DFT results

RbAuH₃ (space group I4/mmm) by r2SCAN => Bader volume averaged over Rb sites 27.2 Å³, Bader volume averaged over Au sites 28.4 Å³, Bader volume averaged over H sites 8.5 Å³
CrCo₂Ir (space group Cmcm) by r2SCAN => 400–700 nm absorption cross section per volume of a sphere in water in the small-particle limit 7.6 μm²/μm³, 700–1350 nm absorption cross section per volume of a sphere in water in the small-particle limit 2.2 μm²/μm³